First-principles data

clean (0001) facet of Ru, HfCl4 adsorbed on a full inhibitor layer of methanethiol (bound by MeSH → CH3S* + ½ H2; 6.3 per nm²), less one molecule per cell,, slab cell with a surface area of 1.57 nm²
functional: optB88-vdW//r2SCAN+rVV10
remark: not checked against measurements
molecular adsorption energy (negative if bound): -1.56 eV

amorphous SiO2 surface bearing 4.1 OH groups per nm², MoCl5 adsorbed on a full inhibitor layer of (tert-butyl)(dimethylamino)dimethylsilane (bound by SiMe2(tBu)(NMe2) + H* → SiC6H15* + C2H7N; 2.1 per nm²), less one molecule per cell,, slab cell with a surface area of 1.45 nm²
functional: optB88-vdW//r2SCAN+rVV10
remark: not checked against measurements; one patch of a glass that a learned potential made; the slab has a lower form
molecular adsorption energy (negative if bound): -0.93 eV

amorphous Si3N4 film surface with NH2 and NH site densities of 4.3 and 4.3 nm⁻², respectively, 1-hexyne adsorbed, slab cell with a surface area of 1.16 nm²
functional: HSE06-D3(BJ)//r2SCAN+rVV10
remark: not checked against measurements; one patch of a glass that a learned potential made; the slab has a lower form
molecular adsorption energy (negative if bound): -0.87 eV

amorphous Al2O3 surface bearing 7.2 OH groups per nm², MoO2Cl2 adsorbed on a full inhibitor layer of acetylacetone (enol) (bound by Hacac + OH* → C5H7O2* + H2O; 3.6 per nm²), slab cell with a surface area of 1.11 nm²
functional: rev-vdW-DF2//r2SCAN+rVV10
remark: not checked against measurements; one patch of a glass that a learned potential made; the slab has a lower form
molecular adsorption energy (negative if bound): -0.35 eV

amorphous HfO2 with 6.7 OH per nm² plus the O-MoO2Cl* groups left by O-H* + MoO2Cl2 → O-MoO2Cl* + HCl, H2 adsorbed, slab cell with a surface area of 1.19 nm²
functional: ωB97M-V//r2SCAN+rVV10
remark: not checked against measurements; one patch of a glass that a learned potential made
molecular adsorption energy (negative if bound): -0.12 eV

clean TiN (100) facet, (1-ethyl-1,4-cyclohexadiene)(ethylbenzene)ruthenium adsorbed on a full inhibitor layer of 3-hexyne (bound by hexyne → C6H9* + ½ H2; 2.8 per nm²), slab cell with a surface area of 1.78 nm²
functional: optB88-vdW//r2SCAN+rVV10
remark: not checked against measurements
molecular adsorption energy (negative if bound): -1.07 eV

clean (111) facet of Cu, trichloro(cyclopentadienyl)hafnium adsorbed on a full inhibitor layer of butanethiol (bound by BuSH → C4H9S* + ½ H2; 6.1 per nm²), less one molecule per cell,, slab cell with a surface area of 1.48 nm²
functional: r2SCAN+rVV10
remark: not checked against measurements
molecular adsorption energy (negative if bound): -0.58 eV

bare W(110), bis(ethylcyclopentadienyl)ruthenium adsorbed on a full inhibitor layer of bis(dimethylamino)dimethylsilane (bound by SiMe2(NMe2)2 → SiC4H12N* + C2H6N*; 1.3 per nm²), 1.48 nm² cell
functional: r2SCAN+rVV10
remark: not checked against measurements
molecular adsorption energy (negative if bound): -0.77 eV

bare Mo(110), Mo(CO)6 adsorbed on a full inhibitor layer of butylphosphonic acid (bound by BuPO3H2 → PC4H10O3* + ½ H2; 5.9 per nm²), less one molecule per cell,, 1.54 nm² cell
functional: optB88-vdW//r2SCAN+rVV10
remark: not checked against measurements; the reference layer relaxed to a lower form
molecular adsorption energy (negative if bound): -0.59 eV

hydroxylated monoclinic ZrO2(-111), with 4.5 bridging OH per nm², bis(cyclopentadienyl)dimethylhafnium adsorbed, 1.33 nm² cell
functional: HSE06-D3(BJ)//r2SCAN+rVV10
remark: not checked against measurements; includes a rearrangement of the surface
molecular adsorption energy (negative if bound): -1.40 eV